Computed values

WC predicts that the (110) facet of orthorhombic Hf2ZrCoCu2Al3 (space group Amm2, No. 38) (7.5 Å film) (remark: doubtful: it includes the strain energy of another functional's geometry) has a surface energy of 2.58 J m⁻².

HSE06 hybrid DFT gives the (001) facet of orthorhombic YbAu3 (space group Pmmn, No. 59) (10.4 Å film) (remark: doubtful: it includes the strain energy of another functional's geometry) a surface energy of 0.80 J m⁻².

r2SCAN meta-GGA gives the (10-10) facet of hexagonal Zr2NiP2 (space group P63/mmc, No. 194) (6.5 Å film) a surface energy of 2.18 J m⁻².

HSE06 hybrid DFT gives the (0001) facet of rhombohedral Pd6Ga8Al (space group R-3, No. 148) (10.3 Å film) (remark: doubtful: it includes the strain energy of another functional's geometry) a surface energy of 1.30 J m⁻².